First-principles data

Within r2SCAN meta-GGA, tetragonal CuRh$_4$Sc$_3$ in P4/mmm is found to have an atomic volume of 15 Å3/atom.
The (10-17) surface of Y2Hf2N3 in R-3m was studied in r2SCAN meta-GGA, where its workfunction equals 2.9 eV.